(0001)-oriented ordered Si0.5Ge0.5 surface (P-6m2, no. 187), 19.4 Å thick hydrogen-passivated film by DFT (r2SCAN) → nucleus-to-nucleus film thickness excluding hydrogen atoms 16.85 Å, closest contact distance among atoms other than hydrogen 2.365 Å